Simulation summary

## Hf5RuZn4 intermetallic (space group P4/mmm, no. 123)
DFT-r2SCAN results
formation energy from the elements: -0.3 eV/atom

## TaW2MoP4 (space group P-6m2), (11-20) surface, 4.8 Å film
HISS results
remark: doubtful: it includes the strain energy of another functional's geometry
specific surface energy: 2.5 J/m2